First-principles data

compound	system	method	remark	result
CH₃C(O)O + O → CH₂C(O)O + OH reaction with all species adsorbed on Ir(100)	-	harmonic transition-state theory on rev-vdW-DF2	this method missed its lab check on barriers; the barrier may be too low, as DFT didn't follow the whole path; a lower minimum lies just before the saddle	log10 of the forward rate constant in site⁻¹ s⁻¹ at 200 °C and unit coverages 0.1; log10 of the forward rate constant in site⁻¹ s⁻¹ at 300 °C and unit coverages 2.0; log10 of the forward rate constant in site⁻¹ s⁻¹ at 400 °C and unit coverages 3.5
reaction AlH3(N(CH3)3)* → AlH2(N(CH3)3)* + H* on Al/Ni-terminated NiAl(110) precovered with 3.0 (EtCp) per nm²	simulation cell of 1.64 nm² in the surface plane	harmonic transition-state theory on optB88-vdW//rev-vdW-DF2	the same calculation in rev-vdW-DF2 missed its lab check on clean surfaces' barriers; may be too fast, as any rise to the separated fragments isn't counted	log10(k_f/s⁻¹) at 200 °C 12.2; log10(k_f/s⁻¹) at 300 °C 12.4; log10(k_f/s⁻¹) at 400 °C 12.5
the reaction CH3CH(CH3)OH* → CH3CH(CH3)O* + H* on Ru(0001) precovered with 9.8 O per nm²	1.02 nm² cell	harmonic transition-state theory on r2SCAN+rVV10//rev-vdW-DF2	the same calculation in rev-vdW-DF2 missed its lab check on clean surfaces' barriers; may be too fast, as any rise to the separated fragments isn't counted	log10(k_f/s⁻¹) at 200 °C -0.9; log10(k_f/s⁻¹) at 300 °C 1.5; log10(k_f/s⁻¹) at 400 °C 3.2
dissociation step *CF₂C(O)O → *CF₂ + *CO₂ on the (100) facet of Rh	-	harmonic transition-state theory on optB88-vdW//rev-vdW-DF2	the same calculation in rev-vdW-DF2 missed its lab check on barriers	log10(k_f/s⁻¹) at 200 °C 4.2; log10(k_f/s⁻¹) at 300 °C 5.9; log10(k_f/s⁻¹) at 400 °C 7.0; log10 of the reverse rate coefficient in s⁻¹ per surface site at 300 °C, for unit coverages of the reacting species 2.1